DFT results

Within PET-OMat-S (machine-learned potential), hexagonal intermetallic Cu₂SnBi (P-6m2, hexagonal) is found to have an arithmetic mean of the Voigt and Reuss shear moduli of 27.82 GPa, an E_VRH of 74.06 GPa, a stiffness matrix element C11 of 105.4 GPa, a stiffness matrix element C12 of 62.73 GPa, a stiffness matrix element C13 of 52.67 GPa and a stiffness matrix element C33 of 110.5 GPa. Ti3IrSi4 (Pm) was studied in SevenNet-l3i5 (machine-learned potential), where its arithmetic mean of the Voigt and Reuss shear moduli equals 59.69 GPa, its E_VRH equals 160.5 GPa and its Poisson's ratio (Hill) equals 0.345.